crystal; case; theory; remark; surface energy (mean of both faces) [J/m²]; energy relative to the bulk monoclinic (P21/c) phase [meV per cation]; magnitude of the difference between its faces' vacuum levels [eV]
a free-standing (-111) film of 3 cation layers cut from monoclinic (P21/c) HfO2; in-plane lattice relaxed, with areas as cut, bare; HSE06 on r2SCAN+rVV10 geometries; not checked against measurements; 1.08; 490.7; 0.00
vacuum-separated ZrO2 (110) slab containing 2 cation planes and constructed from the tetragonal structure (space group P42/nmc); 3.6 x 3.6 x 5.2 Å reference cell for hkl, uncovered surfaces, symmetry kept fixed; HSE06 on r2SCAN+rVV10 geometries; "not checked against measurements; keeps its phase only while its symmetry is held"; 2.62; 2254.0; 0.00